Computed values

Compound & System & Functional & Remark & ΔE‡_elec (separated reactants → TS2, Si–Si bond rupture) [kJ/mol] \\
\hline
Si–Si bond cleavage in the silicon cluster model Si(SiH3)F2-SiH3 by HF2⁻ in the presence of NH4⁺ in aqueous solution & with 3 extra water molecules treated explicitly, 1 mol L⁻¹ preassembled etchant, via an associative pathway & ωB97M-V/SMD//B3LYP-D4 & this method missed its lab check; no saddle was found, so a constrained structure stands in for it & 5.1 \\
attack of OH⁻ in water that breaks the Si-Si bond of Si(OSiH3)(SiH3)2-SiH3 (a model cluster for native-oxide-covered silicon) & 3 additional explicit H₂O, etchant at 1 mol L⁻¹, associative reaction path & ωB97M-V/SMD//B3LYP-D4 & this method missed its lab check & -45.3 \\